Simulation summary

cubic BN [F-43m, #216] (under uniaxial tension along [111], all other stress components relaxed) was studied in DFT-PBEsol (remark: the same calculation in r2SCAN missed its lab check), where its ideal strength in tension (first peak of the true stress vs. strain curve) equals 61.5 GPa.

Within r²SCAN+rVV10, the reaction B-O + HF → B-F + H-O of one molecule with one B-O bond in borosilicate glass with an atomic ratio B:Si = 4:15 (modeled as Si30B8O72) (for one 1.37 Å B–O bond chosen for a low-energy transition state, attacked B bonded to 3 O, leaving O bonded to 1 B and 1 Si with a bond angle of 125°) (remark: this method missed its lab check on reaction energies; the glass is a bond-switching model; the attacked bond doesn't fully break) is found to have a reaction free energy (25 °C, 1 bar of each gas) of 0.01 eV, a reaction free energy (400 °C, 1 bar of each gas) of 0.57 eV and a reaction free energy (900 °C, 1 bar of each gas) of 1.28 eV.

Within optB88-vdW//rev-vdW-DF2, CH3CNCH_ads on iridium (111) (remark: the same calculation in rev-vdW-DF2 missed its lab check) is found to have a formation energy taking CH4(g), NH3(g) and H2(g) as reference states of 3.06 eV.

Within r²SCAN+rVV10, atomic N adsorbed on hydroxylated bixbyite Y2O3(111), with 3.1 bridging OH per nm² (coverage 0.52 per nm²) (remark: a bond of the surface opens) is found to have a surface deformation energy of 2.03 eV, an adsorbate-slab interaction energy, excluding deformation energies of -4.00 eV, a nonlocal dispersion contribution to the adsorption energy of -0.11 eV, a change in vibrational zero-point energy (ZPE) due to adsorption of 0.09 eV and a highest harmonic ν̃ of the adsorbate of 1136 cm-1.

An O atom (bonded to 2 Ga and 2 Zn at 1.86 to 2.21 Å) in InGaZnO4 quenched into the amorphous state at 270 K ps⁻¹ (pristine, quenched model 4) was studied in HSE06 on r²SCAN geometries (remark: such values missed their lab check; a learned potential made the glass), where its C_Q(¹⁷O) equals -3.97 MHz.

decomposition of adsorbed Ru(PF2)(PF3) to adsorbed Ru(PF3) and adsorbed PF2 on the Ru(0001) surface was studied in optB88-vdW//rev-vdW-DF2 (remark: this method puts whole depositions too far uphill; a bond is so stretched that an adsorbate may be little more than its pieces; a ligand is bound by another atom than usual), where its reaction energy at infinite separation of the adsorbed species equals -0.06 eV.

Within RPBE//rev-vdW-DF2, the reaction CO* → C* + O* on Si-terminated PtSi(011) (axes b < a < c) (remark: not checked against measurements; the surface itself rearranges) is found to have a reaction energy at infinite separation of the adsorbed species of 1.08 eV.

Within r²SCAN+rVV10, cubic zinc-blende AlN with 8.33% of the cations substituted by Ca and 4.17% by V (fully relaxed, single Al42Ca4V2N48 SQS) is found to have a volume per cation site of 21.88 Å³.

one Y atom on free-standing monolayer 1H-MoSe2 with one Mo vacancy (where it lands, in a periodic sheet of 80 atoms) was studied in HSE06+rVV10 on r²SCAN+rVV10 geometries, where its highest occupied eigenvalue aligned to the electrostatic vacuum potential on the atom's side equals -4.75 eV and its absolute LUMO level on the vacuum scale, atom side equals -3.96 eV.

Within DFT-HSE06, Mg_Zr in zircon-type ZrSiO4 (remark: the host's gap may be too narrow) is found to have a (0/−2) level relative to the valence band maximum of 1.17 eV and a (0/−2) level's depth below the conduction band minimum of 5.27 eV.

The reaction SiCl4(g) + H* → SiCl3* + HCl(g) (exchange with a surface group; the two bonds swap partners) at a surface Si atom at a step's edge on H-covered Si(001)-2×1 with unrebonded SB steps (4.73 nm² slab cell) was studied in r²SCAN+rVV10 (remark: not checked against measurements), where its forward reaction barrier from the adsorbed state equals 2.59 eV, its apparent barrier referenced to separated reactants equals 2.28 eV, its E_a,rev (from adsorbed products) equals 1.60 eV and its max(E_j − E_i) over all states i and later states j of the reaction path, including the desorbed state equals 2.59 eV.

Within DFT (LDA), an α-In2Se3 vdW bilayer stacked AcBbA BcCaB with fourfold coordination in the two inner cation planes (+1% in-plane biaxial strain, sites labeled bottom to top, uppercase for anions and lowercase for cations) (remark: not checked against measurements; a layer's own planes slip at some shifts, so it may keep its form only by symmetry) is found to have an interlayer distance between facing atomic planes of 2.866 Å, an electrostatic potential step Δφ across the slab (vacuum above minus below) of -7.7 mV, a rigid-layer shear (C) mode frequency of 13.5 cm-1, an ω_LBM (rigid layers) of 22.7 cm-1 and an average electrostatic potential at the top-layer atoms relative to the bottom-layer atoms of -9.8 mV.

Ir_4 cluster on graphene (lowest total energy among the structures sampled, no cluster-surface reaction) was studied in rev-vdW-DF2 (remark: the same calculation in r2SCAN+rVV10 missed its lab check), where its −E_form per atom of the adsorbed cluster, relative to isolated adatoms (positive = stable) equals 2.54 eV, its energy cost of splitting off one atom as an isolated adatom equals 3.78 eV, its ΔE per atom relative to bulk metal equals 3.65 eV, its binding energy per atom relative to free atoms (positive = bound) equals 4.06 eV and its splitting energy into 2-atom + 2-atom adsorbed clusters equals 3.58 eV.

Within HSE06-D3//r²SCAN+rVV10, HfCl4 adsorbed on 4H-SiC(0001), with one OH on each top Si atom (coverage 1.02 per nm², intact) (remark: not checked against measurements; an idealized termination) is found to have an adsorption energy (negative if bound) of -0.54 eV.

Within r²SCAN-D4//PBE0-D3(BJ), the gas-phase reaction GeCl3(OSiH3) → GeCl3 + OSiH3 (remark: not checked against measurements) is found to have an enthalpy of bond dissociation at 298 K of 392.6 kJ mol⁻¹.

Within PBE0-D3(BJ), the gas-phase reaction SiF3I → SiF3 + I is found to have an enthalpy of bond dissociation at 298 K of 320.7 kJ mol⁻¹ and a reaction entropy at a temperature of 298 K and a pressure of 1 bar of 135 J/(mol K).